InGaZnO4 quenched into the amorphous state at 270 K ps⁻¹, Zn atom (with a share of the trapped electrons; neighbours O at 1.91 and 1.93 Å; nearest metal In at 2.61 Å; 1.48 Å from the defect) at an O vacancy holding one H (charge -1; as H on metal; the missing O was bonded to 2 In and 1 Ga; nearest metals Zn at 1.5 Å, In at 1.9 Å, Zn at 2.1 Å, Zn at 2.6 Å and Ga at 3.0 Å) by r²SCAN (remark: such values missed their lab check; a learned potential made the glass; metals trap two of the electrons, and in HSE06 such forms are almost never as stable as charge +1; includes a lasting rearrangement of the glass) => ⁶⁷Zn quadrupolar coupling constant C_Q 43.3 MHz, EFG tensor asymmetry 0.25